Computed values

Ca2 I1 O6 Tl1 (space group R3)
functional: GAM
E_f: -1.39 eV atom⁻¹

Ag1 C1 Cu1 Y2 (space group P4/mmm)
functional: DFT-r2SCAN
E_f: -0.28 eV atom⁻¹

Al2 As3 In2 P1 (space group R3m)
functional: DFT-r2SCAN
E_f: -0.49 eV atom⁻¹

Ga2B2AsBi3 (space group C2)
functional: DFT-r2SCAN
E_f: 0.31 eV atom⁻¹

As1 Ir1 O4 (space group I41md)
functional: vdW-DF-C09
remark: doubtful: it includes the strain energy of another functional's geometry
E_f: -0.99 eV atom⁻¹

Al1 Ga2 N2 P1 (space group Imm2)
functional: OFR2
remark: doubtful: it includes the strain energy of another functional's geometry
E_f: -0.58 eV atom⁻¹

TaNb5AsBi5 (space group Imm2)
functional: DFT-PBEsol
E_f: 0.15 eV atom⁻¹

V3Ru (space group Immm)
functional: DFT-HSE06
E_f: -0.43 eV atom⁻¹

As3 Ga3 In1 P1 (space group Pmm2)
functional: r²SCAN+D3(BJ)
E_f: -0.42 eV atom⁻¹

Cd1 Mn6 V3 Zn2 (space group Cmmm)
functional: SevenNet-0 (machine-learned potential)
remark: doubtful: it relaxed to a cell whose proportions differ from the given one's by over 8%
E_f: 0.03 eV atom⁻¹

VNi2 (space group Cmcm)
functional: DFT (LDA)
remark: doubtful: it includes the strain energy of another functional's geometry
E_f: -0.25 eV atom⁻¹

Ir1 Ru2 Si3 (space group P4/mmm)
functional: RPA@r²SCAN
E_f: -0.45 eV atom⁻¹

Ir3 La1 Ni2 (space group P6/mmm)
functional: PET-OMat-S (machine-learned potential)
E_f: -0.43 eV atom⁻¹

Be1 Ta1 (space group Cmcm)
functional: DFT-PBEsol
E_f: -0.16 eV atom⁻¹

Nb2 P4 Ta1 W1 (space group Fmm2)
functional: DFT-PBEsol
E_f: -0.95 eV atom⁻¹

Au2 Mn1 (space group I4/mmm)
functional: BLYP
E_f: -0.14 eV atom⁻¹

Mo2 Re1 S1 Se5 (space group Cm)
functional: optB86b-vdW
remark: doubtful: it includes the strain energy of another functional's geometry
E_f: -0.55 eV atom⁻¹

Pt6 Ta1 V1 (space group Cmmm)
functional: TM
E_f: -0.57 eV atom⁻¹

Hf2NbIn (space group P4/mmm)
functional: DFT-PBEsol
E_f: -0.16 eV atom⁻¹

Ca1 Ga4 Mg2 (space group I4/mmm)
functional: DFT-HSE06
E_f: -0.24 eV atom⁻¹

Al1 Ir1 Mg1 Zr1 (space group F-43m)
functional: SG4
E_f: -0.64 eV atom⁻¹

Be1 Te1 (space group P42/mnm)
functional: PBEsol+D3(BJ)
remark: doubtful: it includes the strain energy of another functional's geometry
E_f: -0.21 eV atom⁻¹

Ba2CaAl (space group P4/mmm)
functional: DFT-PBEsol
E_f: -0.05 eV atom⁻¹

Br6 Cu2 Te1 (space group R-3)
functional: r²SCAN+D3(BJ)
E_f: -0.54 eV atom⁻¹